crystal  symmetry  functional  remark  ratio of bulk to shear moduli (K/G)  longitudinal sound velocity vL [km/s]  transverse elastic wave velocity vt [km/s]  vm [km/s]  characteristic Debye temperature Θ [K]  κph,min [W m⁻¹ K⁻¹]
Hf2FeCo2IrAl2  P-4m2  DFT (r2SCAN)  metallic, and in good metals electrons carry most of the heat  1.78  5.14  2.91  3.24  398  1.0